When Fe4Co3Ni [P4/mmm] is calculated with PBE, the DOS near E_F (about ±0.2 eV) is 1.006 states/eV per atom, the spin polarization near the Fermi level is -71.23 % and the highest spin magnetic moment among all atomic sites is 2.818 μB. We ran PBEsol on Ru7Rh3 [P3m1] and found that its DOS near E_F (about ±0.2 eV) is 0.953 states/eV per atom.